r²SCAN+rVV10 predicts that the (11-1) surface of Be2Ge2As3P in C2 has a surface energy γ of 1.1 J/m².
r2SCAN meta-GGA gives the (100) surface of ThMnCo4 in Cmmm a surface energy γ of 1.9 J/m².
r²SCAN+rVV10 gives the (100) surface of Au2SnSeS2 in Cmc21 a surface energy γ of 0.2 J/m².
r²SCAN+rVV10 predicts that the (321) surface of Nd4Sb3 in I-43d has a surface energy γ of 1.1 J/m².